Calculated properties

HSE06 gives Pb2CaB2Se6 (C2/m) a ⟨d⟩ from the Pb site to its 9 NNs of 3.456 Å.